First-principles data

Q: What does r2SCAN+rVV10 give for initially bare NiAl(110), after adsorbing 13.0 N per nm² (0.92 nm² cell) (remark: a rebuilt layer, which a real surface needn't reach; from a provisional projection)?
A: The mean ICOHP of the intact back bonds to Ni before the modification (lifted surface Al bonded to 3 N of the added atoms) is -1.62 eV and the mean ICOHP of the intact back bonds to Ni after the modification (lifted surface Al bonded to 3 N of the added atoms) is -0.47 eV.

Task: estimate the r2SCAN+rVV10 result for H-covered Ni(110) at a coverage of 1.5 H atoms/nm², starting from the clean surface (periodic surface cell, 0.68 nm² in area) (remark: from a provisional projection; its electronic state is in doubt).
Answer: mean ICOHP of the intact back bonds to Ni before the modification (surface Ni bonded to 1 H of the added atoms) -1.12 eV and mean ICOHP of the intact back bonds to Ni after the modification (surface Ni bonded to 1 H of the added atoms) -1.02 eV